Simulation summary

SrFe2Al3 in Cmcm | r2SCAN + spin-orbit coupling | orbital moment μ_L of Fe for spins parallel to the a axis: 0.057 Bohr magnetons | Fe orbital magnetic moment (spin quantization axis along b): 0.064 Bohr magnetons
brannerite-type MnV2O6 in C2/m | r2SCAN + spin-orbit coupling | Mn orbital moment for magnetization along [1 0 0.84]: -0.002 Bohr magnetons | V orbital moment for magnetization along [1 0 0.84]: -0.003 Bohr magnetons | Mn orbital magnetic moment (spin quantization axis along b): -0.001 Bohr magnetons
Sr2FeNbO6 in P4/mmm | r2SCAN + spin-orbit coupling | m_orb(Fe) for M ∥ c: 0.013 Bohr magnetons | orbital moment μ_L of Fe for spins parallel to the a axis: 0.017 Bohr magnetons
Ni6RhZn in P4/mmm | r2SCAN + spin-orbit coupling | m_orb(Rh) for M ∥ c: 0.058 Bohr magnetons | orbital moment μ_L of Rh for spins parallel to the a axis: 0.071 Bohr magnetons